{"formula": "Ca4Ge5Si2", "sg": "P2/m, #10", "xc": "r2SCAN", "nearest-neighbour spacing d(Si–Si) [angstrom]": 2.32, "shortest Ge–Si distance [angstrom]": 2.42, "nearest-neighbour spacing d(Ge–Ge) [angstrom]": 2.55, "shortest Ca–Ge distance [angstrom]": 3.07}
{"formula": "Sc4CoAg3", "sg": "P4/mmm, #123", "xc": "r2SCAN", "shortest Sc–Co distance [angstrom]": 2.78, "shortest Sc–Ag distance [angstrom]": 2.94}
{"formula": "SrLaMgIn", "sg": "P4mm, #99", "xc": "r2SCAN", "shortest La–In distance [angstrom]": 3.40, "shortest La–Mg distance [angstrom]": 3.48, "shortest Sr–In distance [angstrom]": 3.54}
{"formula": "ScRhGa5", "sg": "P4/mmm, #123", "xc": "r2SCAN", "shortest Rh–Ga distance [angstrom]": 2.51, "nearest-neighbour spacing d(Ga–Ga) [angstrom]": 2.73, "shortest Sc–Ga distance [angstrom]": 2.87}
{"formula": "C10H16B2N2O2", "sg": "C2/c, #15", "xc": "r²SCAN+rVV10", "shortest C–H distance [angstrom]": 1.08, "shortest C–O distance [angstrom]": 1.36, "shortest B–N distance [angstrom]": 1.40}
{"formula": "Mn8O13F3", "sg": "P1, #1", "xc": "r²SCAN+U", "shortest Mn–O distance [angstrom]": 1.81, "shortest Mn–F distance [angstrom]": 1.97}
{"formula": "In", "sg": "R-3m, #166", "xc": "r2SCAN", "nearest-neighbour spacing d(In–In) [angstrom]": 3.33}
{"formula": "NbRhAs", "sg": "Pnma, #62", "xc": "r2SCAN", "shortest Rh–As distance [angstrom]": 2.42, "shortest Nb–As distance [angstrom]": 2.64}
{"formula": "Mg3O(OH)4", "sg": "P-3m1, #164", "xc": "r²SCAN+rVV10", "shortest O–H distance [angstrom]": 0.96, "shortest Mg–O distance [angstrom]": 2.06}
{"formula": "CsHgIrF6", "sg": "P312, #149", "xc": "r2SCAN", "shortest Ir–F distance [angstrom]": 1.99, "shortest Hg–F distance [angstrom]": 2.36, "shortest Cs–F distance [angstrom]": 2.98}
{"formula": "Cs2TlV3F12", "sg": "P-1", "xc": "r²SCAN+U", "shortest V–F distance [angstrom]": 1.87, "shortest Tl–F distance [angstrom]": 2.76, "shortest Cs–F distance [angstrom]": 2.92}
{"formula": "FeNiRhIr", "sg": "Pmm2, #25", "xc": "r2SCAN", "shortest Ni–Ir distance [angstrom]": 2.58, "shortest Ni–Rh distance [angstrom]": 2.58, "shortest Fe–Ir distance [angstrom]": 2.59}
{"formula": "NbMnB", "sg": "Pmma", "xc": "r2SCAN", "nearest-neighbour spacing d(B–B) [angstrom]": 1.89, "shortest Mn–B distance [angstrom]": 2.17, "shortest Nb–B distance [angstrom]": 2.40}
{"formula": "CaY2In9", "sg": "P4/mmm, #123", "xc": "r2SCAN", "shortest Y–In distance [angstrom]": 3.25, "shortest Ca–In distance [angstrom]": 3.27, "nearest-neighbour spacing d(In–In) [angstrom]": 3.27}
{"formula": "Bi3O4Br", "sg": "Pnna, #52", "xc": "r2SCAN", "shortest Bi–O distance [angstrom]": 2.11, "shortest Bi–Br distance [angstrom]": 3.34}
{"formula": "Ca4Ag3Zn", "sg": "Pmm2, #25", "xc": "r2SCAN", "shortest Ag–Zn distance [angstrom]": 2.74, "nearest-neighbour spacing d(Ag–Ag) [angstrom]": 2.83, "shortest Ca–Ag distance [angstrom]": 3.14, "shortest Ca–Zn distance [angstrom]": 3.15}